{"formula": "3C-SiC", "sg": "F-43m", "case": "As on Si's site, charge +1, no free-carrier scattering, 1e20 defects/cm³", "xc": "HSE06 (partly with r2SCAN force constants) + T-matrix and Boltzmann transport", "remark": "the same calculation in r2SCAN missed its lab check on dopants that give free carriers; may not be converged in the phonon mesh", "phonon thermal conductivity at 300 K with the defect's mass mismatch but unchanged force constants [W m⁻¹ K⁻¹]": 272}
{"formula": "rhombohedral IGZO", "sg": "R3m, No. 160", "case": "Ge replacing Ga (Ge_Ga), orientationally averaged, ordered configuration, +1 charge state, without scattering by free carriers", "xc": "r2SCAN + T-matrix and Boltzmann transport", "remark": "this method missed its lab check on dopants that give free carriers; the defect's scattering is probably a little low; the real, disordered material conducts heat much less well", "300 K lattice thermal conductivity at a defect density of 1E17 cm-3 [W m⁻¹ K⁻¹]": 24.8, "kL (300 K, defect conc. 1e18 cm⁻³) [W m⁻¹ K⁻¹]": 24.8, "κph (T = 300 K, n_def = 1 × 10¹⁹ cm⁻³) [W m⁻¹ K⁻¹]": 24.7, "lattice thermal conductivity κL (300 K, 1e20 defects/cm³) [W m⁻¹ K⁻¹]": 24.3, "phononic thermal conductivity at 300 K with 1 × 10²¹ defects per cubic centimetre [W m⁻¹ K⁻¹]": 21.3}
{"formula": "elemental silicon", "case": "Gd substitutional (Gd_Si), defect charge +1, Gd in a relaxed off-site position, scattering by free carriers excluded, 1e20 defects per cm³", "xc": "r2SCAN + T-matrix and Boltzmann transport", "remark": "this method missed its lab check on dopants that give free carriers", "phonon thermal conductivity at 300 K with the defect's mass mismatch but unchanged force constants [W m⁻¹ K⁻¹]": 65.4, "lattice thermal conductivity κL at 300 K including only the force-constant perturbation of the defect [W m⁻¹ K⁻¹]": 69.6}
{"formula": "zinc-blende GaP", "sg": "F-43m", "case": "C on Ga's site, charge +1, no free-carrier scattering", "xc": "HSE06 (partly with r2SCAN force constants) + T-matrix and Boltzmann transport", "remark": "the same calculation in r2SCAN missed its lab check on dopants that give free carriers; the defect's scattering is probably a little low", "300 K lattice thermal conductivity at a defect density of 1E17 cm-3 [W m⁻¹ K⁻¹]": 114, "kL (300 K, defect conc. 1e18 cm⁻³) [W m⁻¹ K⁻¹]": 112, "κph (T = 300 K, n_def = 1 × 10¹⁹ cm⁻³) [W m⁻¹ K⁻¹]": 102, "lattice thermal conductivity κL (300 K, 1e20 defects/cm³) [W m⁻¹ K⁻¹]": 60.7, "phononic thermal conductivity at 300 K with 1 × 10²¹ defects per cubic centimetre [W m⁻¹ K⁻¹]": 23.4}
{"formula": "sapphire (aluminum(III) oxide)", "case": "As replacing Al (As_Al), neutral defects at 1e20 cm⁻³", "xc": "r2SCAN + T-matrix and Boltzmann transport", "remark": "this method missed its lab check", "phonon thermal conductivity normal to the c-axis at 300 K [W m⁻¹ K⁻¹]": 29.4, "phonon thermal conductivity parallel to the c-axis at T = 300 K [W m⁻¹ K⁻¹]": 29.9}
{"formula": "wurtzite AlN", "sg": "P63mc", "case": "interstitial As, charge -1, no free-carrier scattering, 1e20 defects/cm³", "xc": "PBEsol (partly with r2SCAN force constants) + T-matrix and Boltzmann transport", "remark": "the same calculation in r2SCAN missed its lab check on dopants that give free carriers; the defect's scattering is probably a little low; rough, as an atom is too loosely held to be harmonic", "phonon thermal conductivity normal to the c-axis at 300 K [W m⁻¹ K⁻¹]": 60.0, "phonon thermal conductivity parallel to the c-axis at T = 300 K [W m⁻¹ K⁻¹]": 71.5}
{"formula": "wurtzite ZnO", "sg": "P63mc", "case": "Er on Zn's site, charge +1, no free-carrier scattering, 1e20 defects/cm³, averaged over directions", "xc": "r2SCAN + T-matrix and Boltzmann transport", "remark": "this method missed its lab check on dopants that give free carriers", "phonon thermal conductivity at 300 K with the defect's mass mismatch but unchanged force constants [W m⁻¹ K⁻¹]": 33.2}
{"formula": "zinc-blende boron monophosphide", "case": "As replacing B (As_B), neutral charge state", "xc": "r2SCAN + T-matrix and Boltzmann transport", "remark": "this method missed its lab check; rough, as it's largely extrapolated to long waves; rough, as its electronic state depends on the k-points", "phononic thermal conductivity at 300 K with 1 × 10²¹ defects per cubic centimetre [W m⁻¹ K⁻¹]": 40.6}
{"formula": "rutile SnO2", "sg": "P42/mnm", "case": "Li on Sn's site, charge -3, no free-carrier scattering, 1e20 defects/cm³", "xc": "HSE06 (partly with r2SCAN force constants) + T-matrix and Boltzmann transport", "remark": "the same calculation in r2SCAN missed its lab check on dopants that give free carriers; the defect's scattering is probably a little low", "phonon thermal conductivity normal to the c-axis at 300 K [W m⁻¹ K⁻¹]": 27.3, "phonon thermal conductivity parallel to the c-axis at T = 300 K [W m⁻¹ K⁻¹]": 37.3}
{"formula": "zinc-blende Ge0.5Si0.5", "sg": "F-43m, No. 216", "case": "Ga replacing Si (Ga_Si), ordered cell, defect charge -1, defect density 1e20 cm⁻³, scattering by free carriers not included", "xc": "r2SCAN + T-matrix and Boltzmann transport", "remark": "this method missed its lab check on dopants that give free carriers; the real, disordered material conducts heat much less well", "κ_lat at 300 K with boundary scattering (L = 20 nm) [W m⁻¹ K⁻¹]": 8.75, "κ_lat at 300 K with boundary scattering (L = 100 nm) [W m⁻¹ K⁻¹]": 19.8, "κ_lat at 300 K with boundary scattering (L = 1000 nm) [W m⁻¹ K⁻¹]": 40.4}
{"formula": "zinc-blende GaAs", "sg": "F-43m", "case": "interstitial N, charge -1, no free-carrier scattering, 1e20 defects/cm³", "xc": "HSE06 (partly with r2SCAN force constants) + T-matrix and Boltzmann transport", "remark": "the same calculation in r2SCAN missed its lab check on dopants that give free carriers; the defect's scattering is probably a little low; from a small supercell, whose images affect the defect strongly; rough, as an atom is too loosely held to be harmonic", "κ_lat at 300 K with boundary scattering (L = 20 nm) [W m⁻¹ K⁻¹]": 5.42, "κ_lat at 300 K with boundary scattering (L = 100 nm) [W m⁻¹ K⁻¹]": 9.77, "κ_lat at 300 K with boundary scattering (L = 1000 nm) [W m⁻¹ K⁻¹]": 14.5}
{"formula": "zinc-blende boron monoarsenide", "case": "P replacing B (P_B), q = +2, defect density 1×10²⁰ cm⁻³, without phonon-carrier scattering", "xc": "HSE06 (partly with r2SCAN force constants) + T-matrix and Boltzmann transport", "remark": "the same calculation in r2SCAN missed its lab check on dopants that give free carriers; from a small supercell, whose images affect the defect strongly", "κ_lat at 300 K with boundary scattering (L = 20 nm) [W m⁻¹ K⁻¹]": 21.7, "κ_lat at 300 K with boundary scattering (L = 100 nm) [W m⁻¹ K⁻¹]": 71.0, "κ_lat at 300 K with boundary scattering (L = 1000 nm) [W m⁻¹ K⁻¹]": 189}